Calculations on an O atom (bonded to 3 In and 1 Ga; to 2 In and 1 Ga without the defect; 3.30 Å from the defect) at an O vacancy with one H 2.1 Å away (charge -1; as H on metal; the missing O was bonded to 2 In and 1 Ga; the metals nearest to the vacant site are Ga at 1.6 Å, In at 2.0 Å, In at 2.2 Å, In at 3.7 Å and Ga at 3.7 Å) in amorphous indium gallium oxide with an atomic In:Ga ratio of 1:1 with r2SCAN (remark: not checked against measurements; a learned potential made the glass; it may ionize in a larger cell; metals trap two of the electrons, and in HSE06 such forms are almost never as stable as charge +1; without the cell's charged background, about 0.2 eV higher per unit of positive charge; with the core hole its sign may differ) yield an O 1s binding energy shift without final-state effects, relative to the O average in the defect-free film of -0.23 eV and an initial-state oxygen 1s core-electron binding energy minus that of the same atom without the defect of -0.05 eV. With PBEsol ΔSCF on r2SCAN+rVV10 geometries, we obtain for a C atom (in C8H21N2Si; bonded to 3 H and C, and to W of the surface) of reacted SiH2(NEt2)2 (split into C8H21N2Si (on W) and H (on W)) on bare W(110) surface (areal coverage of 0.67 per square nanometer) (remark: its lab check passed, but had no case like this; other products may be lower) a C 1s core-level binding energy relative to EF (calibrated against one experimental peak) of 285.11 eV. With RPBE//r2SCAN+rVV10, we obtain for the reaction Zr(HCOO)3* + F* + HCOOH(g) → Zr(HCOO)4* + HF(g) at the added Zr atom (originally bonded to 6 F) on β-ZrF4(100) with one added ZrF4 unit (1.54 nm² cell) (remark: not checked against measurements) an energy of reaction for ligand uptake of 0.64 eV. Calculations on Cd on Al's site in α-Al2O3 (R-3c) (charge 0, spin 1/2, about C1 symmetry, nucleus: Cd with 6 O at 2.03 to 2.23 Å, part of the defect, 2.18 Å from the atom with the most spin) with PBEsol on HSE06 geometries yield a N↑ − N↓ in the atom's Voronoi cell of 0.133 electrons. With r2SCAN, we obtain for an O atom (bonded to 2 In and 1 Ga; 2.96 Å from the defect) at an O vacancy holding one H (charge -1; as H on metal; the missing O was bonded to 2 In and 1 Ga; nearest metals Ga at 1.6 Å, In at 1.9 Å, In at 2.4 Å, In at 3.1 Å and Ga at 3.1 Å) in amorphous In-Ga oxide (In:Ga = 2:1) (remark: not checked against measurements; a learned potential made the glass; metals trap two of the electrons, and in HSE06 such forms are almost never as stable as charge +1; without the cell's charged background, about 0.2 eV higher per unit of positive charge; with the core hole its sign may differ) an O 1s binding energy shift without final-state effects, relative to the O average in the defect-free film of 0.03 eV and an initial-state oxygen 1s core-electron binding energy minus that of the same atom without the defect of -0.01 eV. Calculations on a Zn atom (bonded to 4 O; 2.67 Å from the defect) at an O vacancy holding one H (charge +1; as H on metal; the missing O was bonded to 3 In and 1 Zn; nearest metals In at 2.1 Å, In at 2.2 Å, In at 2.5 Å, Zn at 2.7 Å and In at 3.6 Å) in amorphous indium zinc oxide with an atomic In:Zn ratio of 2:1 with HSE06 on r2SCAN geometries (remark: such values missed their lab check; a learned potential made the glass; includes a lasting rearrangement of the glass) yield a ⁶⁷Zn NMR quadrupolar coupling parameter C_Q of 35.1 MHz. With transition-state theory on HSE06-D3(BJ)//r2SCAN+rVV10 with a CCSD(T) cluster correction, we obtain for the reaction Si-O-H* + AlMe3 → Si-O-AlMe2* + CH4 (next cycle's ligand exchange; following O-H* + SiCl4 → O-SiCl3* + HCl and then O-SiCl3* + H2O → O-SiCl2(OH)* + HCl and then O-SiCl2(OH)* + H2O → O-SiCl(OH)2* + HCl and then O-SiCl(OH)2* + H2O → O-Si(OH)3* + HCl; the grafted Si is bonded to one O of the surface) on hydroxylated α-cristobalite SiO2(101) (single silanols, 4.9 OH/nm²) (A_cell = 1.63 nm²) (remark: r2SCAN+rVV10 missed its lab check on barriers) a base-10 logarithm of the forward reaction rate (s⁻¹ per vacant site) for the gaseous reactant at 1 Torr and 400 °C of 4.4, a log10 of the first-order rate constant in s⁻¹ for barrier crossing from the adsorbed state at 100 °C of 5.3, a log10 of the first-order rate constant in s⁻¹ for barrier crossing from the adsorbed state at 200 °C of 7.0, a log10 of the first-order rate constant in s⁻¹ for barrier crossing from the adsorbed state at 300 °C of 8.1 and a log10 of the first-order rate constant in s⁻¹ for barrier crossing from the adsorbed state at 400 °C of 8.8. Calculations on an O vacancy plus added SH near the interface between amorphous Al2O3 and the amorphous InGaZnO4 beneath it (0.6 Å into the a-Al2O3 from interface 1) with HSE06 (remark: one site in one model; a lower structure may be missing; the passivant doesn't stay bonded at the defect; includes a wider rearrangement of the stack; its depth differs with its charge; not checked against measurements) yield an Eb(SH) (free-radical reference, EF at mid-gap of a-InGaZnO4, positive if bound) of 0.51 eV. Calculations on the reaction Ni(CO)4* → Ni(CO)3* + CO* on Ni-terminated δ-Ni2Si(100) (axes b < a < c) precovered with 13.4 Si per nm² (slab cell with a surface area of 1.05 nm²) with harmonic transition-state theory on rev-vdW-DF2 (remark: this method missed its lab check on clean surfaces' barriers; may be too fast, as any rise to the separated fragments isn't counted) yield a log10 of the probability of reaction per surface impingement from the gas at 300 °C of -0.5. With PBE0-D3(BJ)/SMD//B3LYP-D4, we obtain for the aqueous cleavage of the Si-H bond of SiH3-H by F⁻ with NH4⁺ (reactants plus 3 explicit H2O, preformed etchant complex conc. 1 M, associative mechanism) (remark: this method missed its lab check; the change with temperature is unreliable) a log10 of the Eyring rate constant per bond (s⁻¹) at 80 °C and 1 M preassociated etchant of -0.1. With r2SCAN+rVV10 on r2SCAN geometries, we obtain for interstitial Rh in H-free amorphous SiOC at 9% C (averaged over cells with only the lowest-energy site of each counted) (remark: not checked against measurements; the glass is a bond-switching model; inside a band) a (3+/2+) CTL above the VBM of -0.52 eV. With rev-vdW-DF2, we obtain for an ordered monolayer of the thiol C12H26S (R-SH → RS* + ½ H2, R = dodecyl) on bare β-Mo2N(001) (5.54 molecules/nm², 1 per cell) (remark: this kind of calculation missed its lab check; r2SCAN+rVV10's magnetism here may be an artefact) a monolayer thickness (top atom of the uncoated surface to top atom of the molecules, excluding H) of 16.0 angstrom. With PBEsol on HSE06 geometries, we obtain for Li on Zn's site next to Li on Zn's site in wurtzite ZnO (P63mc) (charge -1, spin 1/2, about C1 symmetry, nucleus: Zn with 4 O at 1.94 to 1.99 Å, 1.99 Å from the atom with the most spin) a ⁶⁷Zn quadrupolar coupling constant CQ of 3.43 MHz and a N↑ − N↓ in the atom's Voronoi cell of 0.019 electrons. Calculations on the reaction [Ag(CH2N5)(H2O)] + CH2N5⁻ ⇌ [Ag(CH2N5)2]⁻ + H2O in aqueous solution (ligand, in any protonation state: 5-aminotetrazolate) with r2SCAN-D4/SMD//B3LYP-D4 with no outer waters (remark: the same calculation in ωB97M-V/SMD missed its lab check; the method's mean absolute error on like measurements is 10.1 log units) yield a base-10 logarithm of the binding constant K at 25 °C of 8.3. Calculations on the band of the Mo-O stretch of O bonded to Mo (one mode per cell) at the reacting site before the step MoO2Cl* → MoO2* + Cl* (earlier: MoO2Cl2 dissociates at its bond to Cl) on bare p(2x2) Ge(100) slab with buckled Ge–Ge dimers (1.3 nm² per periodic cell) with rev-vdW-DF2 yield a band position (harmonic approximation) of 939 1/cm. Calculations on the reaction Nb-O + HF → Nb-F + H-O of one molecule with one Nb-O bond in Nb2O5 (amorphous) (for cleavage of one 1.79 Å bond selected for a low transition-state energy, where the attacked Nb has 6 O neighbors and the departing O has 2 Nb neighbors, with an Nb–O–Nb angle of 144°) with r2SCAN on r2SCAN+rVV10 geometries (remark: the same calculation in r2SCAN+rVV10 missed its lab check on reaction energies; a learned potential made the glass; other bonds change too; the search is unsure in glasses with a metal; the molecule falls apart with no barrier; the attacked bond doesn't fully break) yield an E(product) − E(empty glass) − E(free molecule) of -0.81 eV. With RPBE//rev-vdW-DF2, we obtain for the reaction Ir(CH2CHCH2)(CO)3* → Ir(CH2CCH2)(CO)3* + H* on Ir(211) precovered with 2.2 CH2CHCH2 per nm² (1.82 nm² cell) (remark: it may split as it lands) an Ea from the adsorbed reactant of 0.85 eV. With RPBE//r2SCAN+rVV10, we obtain for the reaction Ti* + 4 CH3COOH(g) → Ti vacancy holding 4 H + Ti(CH3COO)4(g) at a top Ti atom (originally bonded to 5 O) on bare anatase TiO2(101) surface (1.55 nm² slab cell) (remark: r2SCAN+rVV10 missed its lab check on which materials etch; the last uptake includes an O atom's return to its site) an overall ΔE per removed atom of 0.07 eV. With ωB97M-V/SMD//B3LYP-D4, we obtain for the oxidation of the Si–H bond in the silicon cluster model Si(SiH3)2(OH)–H by aqueous H2SO5 (stepwise oxidation mechanism, with 3 additional explicit waters, etchant as a preformed complex at 1 M) (remark: this method missed its lab check; the change with temperature is unreliable) an activation free energy at 80 °C (largest rise from the reactants or any earlier minimum) of 129.4 kJ/mol, a log10 of the Eyring rate constant per bond (s⁻¹) at 80 °C and 1 M preassociated etchant of -6.3, an activation free energy at 130 °C (largest rise from the reactants or any earlier minimum) of 138.5 kJ/mol and a log10 of the Eyring rate constant per bond (s⁻¹) at 130 °C and 1 M preassociated etchant of -5.0. Calculations on an adsorbed Al monomer on clean HfO2(-111) (monoclinic phase) with transition-state theory on r2SCAN+rVV10 (remark: this method missed its lab check on barriers) yield an adatom hop rate per path along the second-easiest diffusion direction at 25 °C of 6.8e-07 s⁻¹, an adatom hop rate per path along the second-easiest diffusion direction at 100 °C of 0.0050 s⁻¹, an adatom hop rate per path along the second-easiest diffusion direction at 250 °C of 130 s⁻¹ and an adatom hop rate per path along the second-easiest diffusion direction at 400 °C of 35000 s⁻¹. Calculations on sphalerite-type AlN with Be and Zr occupying 16.7% and 16.7% of the cation sublattice, respectively (stress-free, Al32Be8Zr8N48 SQS supercell, one configuration) with r2SCAN+rVV10 yield an ECN of N of 3.9 and an average first-shell bond length of N of 1.906 angstrom. With r2SCAN+rVV10, we obtain for the reaction H2S(g) → SH* + H* (dissociative adsorption; SH goes to the Al atom and H to the Sb atom) at two bonded surface atoms (bare Al and bare Sb) on clean AlSb (110) (in-plane supercell area 1.61 nm²) (remark: not checked against measurements) a pre-reaction adsorption energy, negative when bound of -0.99 eV and a product energy referenced to the separated reactants of -0.81 eV. Calculations on the first transition state in the aqueous cleavage of the Hf-N bond of HfF3-NHHf(OH)3 (a cluster model of the oxidised surface of a nitride of Hf) by F⁻ (3 further explicit waters, etchant at 1 mol/L, a path on which the metal first binds the new group; at this point: Hf-F forms) with ωB97M-V/SMD//B3LYP-D4 yield a WBI of the Hf–N bond to the leaving group of 0.50, a partial charge on the central Hf from IAO population analysis of 1.87 e, an IAO atomic charge on the departing N atom of -1.00 e and a Hf-F Wiberg bond order (forming bond) of 0.07. Calculations on an O atom (bonded to 1 In and 2 Ga; 3.55 Å from the defect) at interstitial H (charge +1; as a hydroxyl; nearest metals Ga at 2.4 Å, In at 2.8 Å, Ga at 2.8 Å, In at 3.0 Å and Ga at 3.1 Å) in amorphous indium gallium oxide with an atomic In:Ga ratio of 1:2 with HSE06 on r2SCAN geometries (remark: such values missed their lab check; a learned potential made the glass) yield a nuclear quadrupole coupling constant C_Q of ¹⁷O of 5.64 MHz. Calculations on cyclo[CH(SiH3)CHCHCHCH] adsorbed on Ni/Si-terminated NiSi(010) (axes b < a < c) with optB88-vdW//rev-vdW-DF2 (remark: the same calculation in rev-vdW-DF2 missed its lab check) yield an adsorption energy E_ads (negative = bound) of -2.46 eV and an E_f [SiH4(g)/CH4(g)/H2(g) reference] of 3.50 eV. Calculations on S in-diffusion at Si/Ti-terminated Ti5Si3(0001) (starting at the energetically preferred surface site and ending at the preferred site in the first 2.15 Å below the surface, 2.1 S atoms/nm²) with r2SCAN+rVV10 + harmonic transition-state theory on rescaled rev-vdW-DF2 geometries and vibrations (remark: not checked against measurements; the slab may have a lower magnetic state) yield a log₁₀[k(200 °C)/s⁻¹] of -21.7, a log₁₀[k(300 °C)/s⁻¹] of -15.7 and a log₁₀[k(400 °C)/s⁻¹] of -11.5. Calculations on a C atom (in C12H33HfN4; bonded to 3 H and C; one of 4 alike) of reacted Hf(NEtMe)4 (turned into C12H33HfN4 (with H from the slab, on O)) on hydroxyl-terminated bixbyite In2O3(111) with 3.4 bridging OH groups per square nanometer (areal coverage of 0.56 per square nanometer) with HSE06 ΔSCF on r2SCAN+rVV10 geometries (remark: its lab check passed, but had no case like this; other products may be lower) yield an EB(C 1s) (adsorbate-free surface E_vac = 0, calibrated to one experimental line) of 289.45 eV. Calculations on a complex of gallium-site magnesium and gallium-site aluminum in β-gallium(III) oxide (lowest formation energy configuration for each q) with HSE06 (remark: the supercell may bias an open shell's anisotropy; not checked against measurements) yield a sensitivity of the defect formation energy to biaxial tensile strain in the (001) plane, charge state +1, electron chemical potential at the VBM of -17 meV/% and a strain derivative of the defect formation energy under uniaxial tension along [100], charge state +1, Fermi level at the VBM of 4 meV/%. Calculations on niobium diffusing by the vacancy mechanism in ScAl (Pm-3m) (Sc-site substitutional–vacancy pair, vacancy also on the Sc site) with optB86b-vdW on r2SCAN geometries (remark: the same calculation in r2SCAN missed its lab check; the whole cell distorts, so it may depend on the cell's size) yield a Q at fixed vacancy concentration of 1.50 eV. With HSE06-D3(BJ)//r2SCAN+rVV10, we obtain for the etch reaction CoO(s) + 2 HCl(g) + 2 CO(g) → CoCl2(CO)2(g) + H2O(g) of periodic bulk crystal of CoO (Fm-3m) (remark: only r2SCAN+rVV10 has a lab check's verdict; another spin state is close in energy) an overall ΔE per removed atom of -0.61 eV. With HSE06 on r2SCAN geometries, we obtain for an O atom (bonded to 3 In and 1 Zn; to 3 In without the defect; 3.03 Å from the defect) at an O vacancy holding one H (charge +1; as H on metal; the missing O was bonded to 4 In; nearest metals In at 2.0 Å, In at 2.4 Å, In at 2.5 Å, In at 2.7 Å and Zn at 3.1 Å) in amorphous indium zinc oxide with an atomic In:Zn ratio of 5:1 (remark: such values missed their lab check; a learned potential made the glass) a nuclear quadrupole coupling constant C_Q of ¹⁷O of -2.95 MHz. With r2SCAN, we obtain for an As dangling-bond centre with one As, one Ga and one In neighbour near the interface of Al2O3 and As-terminated In0.5Ga0.5As(001) (1.4 Å into the In0.5Ga0.5As from interface 2, the lower As-terminated (001) face of In0.5Ga0.5As against Al2O3, total charge 0, reaction: among the atoms of As• + H2S, a step that forms As-S) (remark: one path at one site in one model; a more direct path may be much lower; the start was held apart, and is no minimum; a doubtful saddle; no saddle lies above both ends; not checked against measurements) an Ea,fwd of 0.00 eV.